AlNiPt2 in Fm-3m / DFT (r2SCAN) / interband ε2 (3 eV) 16 / interband ε2 (5 eV) 6.0
Ga5O8Zn in F-43m / DFT (r2SCAN) / interband ε2 (3 eV) 0.29 / interband ε2 (5 eV) 0.14
CaRhGaGe2 in I-4m2 / DFT (r2SCAN) / interband ε2 (0.5 eV) 24 / interband ε2 (0.75 eV) 27 / interband ε2 (1 eV) 30 / interband ε2 (1.25 eV) 27 / interband ε2 (1.5 eV) 25 / interband ε2 (2 eV) 17
AsMg2Ru2 in P4/mbm / DFT (r2SCAN) / interband ε2 (0.5 eV) 16 / interband ε2 (0.75 eV) 20 / interband ε2 (1 eV) 14 / interband ε2 (1.25 eV) 13 / interband ε2 (1.5 eV) 16 / interband ε2 (2 eV) 19
Ag2Au4Ba3Mg2 in P-3m1 / DFT (r2SCAN) / interband ε2 (0.5 eV) 44 / interband ε2 (0.75 eV) 25 / interband ε2 (1 eV) 27 / interband ε2 (1.25 eV) 22 / interband ε2 (1.5 eV) 21 / interband ε2 (2 eV) 16
La4Y3 in I4/mmm / DFT (r2SCAN) / interband ε2 (3 eV) 8.8 / interband ε2 (5 eV) 3.0
PtRu6V5 in Immm / DFT (r2SCAN) / interband ε2 (3 eV) 36 / interband ε2 (5 eV) 9.7
γ-brass Co2Zn11 / DFT (r2SCAN) / interband ε2 (3 eV) 26 / interband ε2 (5 eV) 5.8
Zr3Mn2Cu in P4/mmm / DFT (r2SCAN) / interband ε2 (0.5 eV) 65 / interband ε2 (0.75 eV) 49 / interband ε2 (1 eV) 32 / interband ε2 (1.25 eV) 25 / interband ε2 (1.5 eV) 21 / interband ε2 (2 eV) 15
CuFeHf2 in Fm-3m / DFT (r2SCAN) / interband ε2 (3 eV) 11 / interband ε2 (5 eV) 11
LaRu6Sc5 in Immm / DFT (r2SCAN) / interband ε2 (3 eV) 14 / interband ε2 (5 eV) 12
IrMg5Y in Cmcm / DFT (r2SCAN) / interband ε2 (3 eV) 11 / interband ε2 (5 eV) 3.2